DFT results

Ga₂Al₃PSb₄ in No. 160, shear strain of +3% between the [0001] and [112̄0] directions by r²SCAN -> energy relative to the unstrained cell 2.438 meV/atom, shear stress 0.954 GPa